DFT results

Within PBEsol, Pb5C3Ge2 (I-4m2, #119) (remark: doubtful) is found to have a D(E) averaged from about 0.2 eV below to about 0.2 eV above EF of 0.154 states/eV per atom.

aluminum diboride (P6/mmm, #191) (+0.5% uniaxial strain along [0001]) was studied in HISS, where its D(E) averaged from about 0.2 eV below to about 0.2 eV above EF equals 0.103 states/eV per atom, its strain energy per atom equals 0.349 meV/atom and its axial stress under uniaxial loading (tensile positive) equals 2.366 GPa.

Within AM05, cesium hexabromotungstate(V) (R-3m, #166) (+1.5% biaxial strain in the (0001) plane) is found to have a D(E) averaged from about 0.2 eV below to about 0.2 eV above EF of 1.347 states/eV per atom.

Hf4N2AsTe (P-6m2, #187) was studied in PBEsol, where its D(E) averaged from about 0.2 eV below to about 0.2 eV above EF equals 0.360 states/eV per atom, its G_VRH equals 97.42 GPa, its VRH Young's modulus equals 246.6 GPa, its C11 equals 276.4 GPa, its C12 equals 103.0 GPa and its C13 equals 128.5 GPa.

Within PBEsol, SrAuSi (I-4m2, #119) is found to have a D(E) averaged from about 0.2 eV below to about 0.2 eV above EF of 0.537 states/eV per atom, a G_VRH of 29.11 GPa, a VRH Young's modulus of 76.46 GPa, a C11 of 99.39 GPa, a C12 of 36.80 GPa and a C13 of 56.27 GPa.

SnGe2 (P-3m1) (+1% biaxial strain in the (0001) plane, other dimensions held) was studied in r2SCAN+SOC, where its D(E) averaged from about 0.2 eV below to about 0.2 eV above EF equals 0.036 states/eV per atom, its strain energy per atom equals 2.384 meV/atom and its average in-plane normal stress (+ tensile, − compressive) equals 1.397 GPa.

ScAg2Al3 (P6/mmm, #191) (on the lattice of ScCu2Al3) was studied in HSE03, where its D(E) averaged from about 0.2 eV below to about 0.2 eV above EF equals 0.237 states/eV per atom.

Within HISS+SOC, TiTaMo2 (F-43m, #216) is found to have a D(E) averaged from about 0.2 eV below to about 0.2 eV above EF of 0.922 states/eV per atom and a mean Fermi speed of 5.838 10⁵ m/s.

AsTe3 (Pmmm, #47) (on the lattice of SbTe3) was studied in N12-SX (remark: doubtful), where its D(E) averaged from about 0.2 eV below to about 0.2 eV above EF equals 0.472 states/eV per atom and its mean Fermi speed equals 14.31 10⁵ m/s.

Within PBEsol, Ti2NbSb (P4/mmm) is found to have a D(E) averaged from about 0.2 eV below to about 0.2 eV above EF of 0.780 states/eV per atom, a mean Fermi speed of 3.227 10⁵ m/s, a G_VRH of 72.89 GPa, a VRH Young's modulus of 186.4 GPa, a C11 of 215.9 GPa and a C12 of 112.5 GPa.

Within PBEsol, MnFe7 (Fm-3m) (remark: doubtful) is found to have a D(E) averaged from about 0.2 eV below to about 0.2 eV above EF of 1.148 states/eV per atom, an electron spin polarization in an energy window around EF of -24.95 %, a G_VRH of 139.0 GPa, a VRH Young's modulus of 347.9 GPa, a C11 of 321.8 GPa and a C12 of 188.7 GPa.

Y2RuZn (P4/mmm) was studied in r²SCAN, where its D(E) averaged from about 0.2 eV below to about 0.2 eV above EF equals 0.646 states/eV per atom, its Drude plasma energy ħω_p averaged over directions equals 5.201 eV, its basal-plane Drude plasma energy ħω_p equals 5.174 eV, its c-axis Drude plasma frequency equals 5.255 eV, its direction-averaged ρλ equals 11.11 10⁻¹⁶ Ω m² and its product of resistivity and electron mean free path in the ab plane equals 10.85 10⁻¹⁶ Ω m².

Within LDA, MoRu3Si4 (R3, #146) is found to have a D(E) averaged from about 0.2 eV below to about 0.2 eV above EF of 0.611 states/eV per atom.

Mg2RuCd (Imm2, #44) (on the lattice of Mg2RuIn) was studied in PBEsol+SOC, where its D(E) averaged from about 0.2 eV below to about 0.2 eV above EF equals 0.575 states/eV per atom and its mean Fermi speed equals 4.204 10⁵ m/s.

InGaNSb (R3m, #160) was studied in PBEsol, where its D(E) averaged from about 0.2 eV below to about 0.2 eV above EF equals 0.374 states/eV per atom.

Within PBEsol, MgSnTe (F-43m, #216) is found to have a D(E) averaged from about 0.2 eV below to about 0.2 eV above EF of 0.486 states/eV per atom, a mean Fermi speed of 4.892 10⁵ m/s, a Drude plasma energy ħω_p averaged over directions of 3.253 eV and a direction-averaged ρλ of 26.60 10⁻¹⁶ Ω m².

Within WC, CsAgAsCl6 (C2, #5) (-0.5% uniaxial strain along [001]) (remark: doubtful: the average over energy may be far from the value at the Fermi level itself, and can even change the other way) is found to have a D(E) averaged from about 0.2 eV below to about 0.2 eV above EF of 0.575 states/eV per atom.

Within HSE06, FePd3Al4 (P4/mmm, #123) is found to have a D(E) averaged from about 0.2 eV below to about 0.2 eV above EF of 0.252 states/eV per atom, a G_VRH of 85.11 GPa, a VRH Young's modulus of 219.5 GPa, a C11 of 271.2 GPa, a C12 of 115.8 GPa and a C13 of 136.3 GPa.

SnGe (Pmma, #51) (at 4 GPa) was studied in LAK, where its D(E) averaged from about 0.2 eV below to about 0.2 eV above EF equals 0.029 states/eV per atom.

CaLa2Hg3 (P4/mmm, #123) was studied in WC, where its D(E) averaged from about 0.2 eV below to about 0.2 eV above EF equals 0.910 states/eV per atom.

Ca2MgPd2 (Immm) (+2.4% biaxial strain in the (001) plane) was studied in AM05, where its D(E) averaged from about 0.2 eV below to about 0.2 eV above EF equals 0.427 states/eV per atom.

Within PBEsol, vanadium monoselenide (P63/mmc, #194) (-0.8% biaxial strain in the (0001) plane) (remark: not the ground state) is found to have a D(E) averaged from about 0.2 eV below to about 0.2 eV above EF of 1.036 states/eV per atom, a mean Fermi speed of 2.254 10⁵ m/s, an electron spin polarization in an energy window around EF of 42.52 %, a largest local spin magnetic moment μ_spin of 1.774 μ_B, a strain energy per atom of 0.600 meV/atom and an average in-plane normal stress (+ tensile, − compressive) of -0.555 GPa.

Within r2SCAN+SOC, Cu2Si (P4/nmm, #129) (on the lattice of Ni2Si) is found to have a D(E) averaged from about 0.2 eV below to about 0.2 eV above EF of 0.266 states/eV per atom.

Within r2SCAN+D3(BJ), MoIr2CuAl4 (P4mm, #99) is found to have a D(E) averaged from about 0.2 eV below to about 0.2 eV above EF of 0.359 states/eV per atom, an electron spin polarization in an energy window around EF of 30.03 % and a largest local spin magnetic moment μ_spin of 0.741 μ_B.